Simulation summary

free-standing (001) slab of polar orthorhombic (Pca21) HfO₂ with 6 cation layers, polar axis: c, cell: 1x2 (52 Å²), positive face: F⁻ added, negative face: F replaces O, 3 of each per cell by r2SCAN+rVV10 (remark: not checked against measurements; it may have no barrier to the lower form; only metastable) => interlayer separation Δz between cation planes 1 and 2 (plane 1 at the positive polar surface) 2.514 Å, interlayer separation Δz between cation planes 2 and 3 (plane 1 at the positive polar surface) 2.525 Å, interlayer separation Δz between cation planes 3 and 4 (plane 1 at the positive polar surface) 2.523 Å, interlayer separation Δz between cation planes 4 and 5 (plane 1 at the positive polar surface) 2.532 Å, interlayer separation Δz between cation planes 5 and 6 (plane 1 at the positive polar surface) 2.511 Å